First-principles data

At the HSE level, CuInSn (R$\bar{3}$m, #166) (remark: doubtful: it includes the strain energy of another functional's geometry) shows a ΔE relative to F$\bar{4}$3m of 6.57 meV atom⁻¹.

According to LDA, HfPtGe (P-62m) (remark: doubtful: it includes the strain energy of another functional's geometry) has a ΔE relative to F$\bar{4}$3m of 84.32 meV atom⁻¹.

According to AM05, HfAuAl (P6$_3$/mmc, #194) (remark: doubtful: it includes the strain energy of another functional's geometry) has a ΔE relative to F$\bar{4}$3m of -54.34 meV atom⁻¹.

At the PBE0 level, MgCuP (P4/nmm) (remark: doubtful: it includes the strain energy of another functional's geometry) shows a ΔE relative to F$\bar{4}$3m of -23.15 meV atom⁻¹.